Calculated properties

Task: estimate the HSE06+D3(BJ) result for monoclinic Te₄O₄Se₃S (space group Cm).
Answer: cell volume per atom 18.7 A^3/atom

Task: estimate the DFT (LDA) result for tetragonal MgCdSi₂P₄ (space group I-4) (+1.2% biaxial strain in the (001) plane).
Answer: elastic strain energy 1.720 meV/atom and direction-averaged in-plane stress σip (positive for tension) 1.085 GPa

Q: What does vdW-DF3-opt2 give for SrMg2Au (space group Cmcm)?
A: The cell volume per atom is 25.6 A^3/atom.

Task: estimate the hybrid DFT (HSE06) result for tetragonal Hf₂Pb (space group I4/mmm).
Answer: lowest ω_opt(Γ) (< 0 if imaginary) 120.2 cm^-1